| Crystal | Space group | Case | Functional | Remark | Result |
|---|---|---|---|---|---|
| monoclinic RbVOI4 | C2/m, #12 | - | SCAN+rVV10 | - | DOS near EF (about ±0.4 eV) 0.349 states/eV per atom; spin polarisation near the Fermi level -0.52 %; maximum site-projected spin moment 1.324 μB |
| bcc vanadium metal | - | substitutional zinc, 1 in every 32 substituted | r²SCAN | - | DOS near EF (about ±0.4 eV) 1.461 states/eV per atom |
| tetragonal Co2AuS4 | I41/amd, #141 | neutral vacancy on the gold sublattice, supercell of 28 atoms | GAM | - | DOS near EF (about ±0.4 eV) 0.627 states/eV per atom |
| orthorhombic Au3Ag | Pmm2, #25 | - | SCAN | - | DOS near EF (about ±0.4 eV) 0.263 states/eV per atom |
| Eu4Zn7CuGa8 | I-42m | - | PBEsol | not the ground state; doubtful | DOS near EF (about ±0.4 eV) 1.559 states/eV per atom |
| trigonal PdPtGe | P31m, #157 | neutral vacancy on the palladium sublattice, supercell of 27 atoms | LDA | - | DOS near EF (about ±0.4 eV) 0.256 states/eV per atom |
| monoclinic Cs3Bi2 | C2/c, #15 | substitutional tin on the bismuth site, 12.5% Sn-doped | HSE12s+SOC | - | DOS near EF (about ±0.4 eV) 0.544 states/eV per atom |
| cubic YZrZn4 | F-43m, #216 | neutral vacancy on the yttrium sublattice, supercell of 24 atoms | PBEsol | - | DOS near EF (about ±0.4 eV) 0.784 states/eV per atom |
| Hg2NbF6 | P-31m | neutral Hg vacancy, 27-atom cell | r²SCAN | - | DOS near EF (about ±0.4 eV) 0.065 states/eV per atom |
| trigonal IrGe4 | P3121, #152 | substitutional zinc on the iridium site, 1 in every 6 substituted | r²SCAN | - | DOS near EF (about ±0.4 eV) 0.261 states/eV per atom |
| monoclinic ZrTi2NiSi4 | Pm, #6 | neutral vacancy on the zirconium sublattice, supercell of 32 atoms | vdW-DF2 | - | DOS near EF (about ±0.4 eV) 0.592 states/eV per atom |
| HfTi2Cr2N5 | R3m | Zr substituting for Ti (site 1 of 2), 1 in 8 | r²SCAN | - | DOS near EF (about ±0.4 eV) 0.262 states/eV per atom; spin polarisation near the Fermi level -13.28 %; net spin magnetisation per cell 19.96 μB; maximum site-projected spin moment 2.660 μB |
| hexagonal Sc4GaC2Bi | P-6m2, #187 | neutral vacancy on the scandium sublattice (site 1 of 2), supercell of 32 atoms | PBEsol | - | DOS near EF (about ±0.4 eV) 0.512 states/eV per atom |
| tetragonal La2Rh4AuAs3 | P-4m2, #115 | neutral rhodium interstitial, supercell of 30 atoms | r²SCAN | doubtful: the average over energy may be far from the value at the Fermi level itself, and can even change the other way | DOS near EF (about ±0.4 eV) 0.529 states/eV per atom |
| tetragonal La5Ga2Sn | I4/mcm, #140 | - | LDA | - | DOS near EF (about ±0.4 eV) 1.190 states/eV per atom |
| tetragonal Fe2Pt5Ni3 | P4/mmm, #123 | substitutional iridium on the platinum site (site 2 of 3), 10% Ir-doped | PBEsol | - | DOS near EF (about ±0.4 eV) 1.292 states/eV per atom; spin polarisation near the Fermi level -4.93 %; net spin magnetisation per cell 12.1 μB; maximum site-projected spin moment 2.880 μB |